Simulation summary

At the DFT (LDA) level, CaCu₂O₃ in Pmmn (under biaxial strain of +0.5% in the (001) plane) shows a density of states within about 0.4 eV of the Fermi level of 0.283 states/eV per atom. According to r²SCAN-L, Y₆Sb₅S in C2/m (at the lattice parameters of Y₆As₅S) has a density of states within about 0.4 eV of the Fermi level of 0.192 states/eV per atom. At the BEEF-vdW level, MoWCoNi2Si4 in C2 (at 16 GPa) shows a density of states within about 0.4 eV of the Fermi level of 0.503 states/eV per atom. According to DFT-r2SCAN, Cu₄HfGeO₈ in C2/m has a density of states within about 0.4 eV of the Fermi level of 0.392 states/eV per atom, a spin polarisation near the Fermi level of -87.05 % and a largest spin moment on one atom of 0.753 μB. At the r²SCAN+D3(BJ) level, Sb₂As₂Te₃ in Pm (under 1.5 GPa pressure) (remark: doubtful: the k-mesh, or the interpolation on it, may be too coarse) shows a density of states within about 0.4 eV of the Fermi level of 0.163 states/eV per atom. According to DFT-r2SCAN, Co₈Sn in I4/mmm (NSP calculation) has a density of states within about 0.4 eV of the Fermi level of 2.115 states/eV per atom and an energy relative to the ferromagnetic start of 451.6 meV per Co atom. At the mBEEF level, Ru₂Co₈In₅Ga in I4/mmm shows a density of states within about 0.4 eV of the Fermi level of 0.594 states/eV per atom, a spin polarisation near the Fermi level of -26.29 % and a largest spin moment on one atom of 1.841 μB. At the HSE06+D3(BJ) level, TiNb₃S₈ in P3̄m1 (under biaxial strain of -2% in the (0001) plane) shows a density of states within about 0.4 eV of the Fermi level of 0.300 states/eV per atom.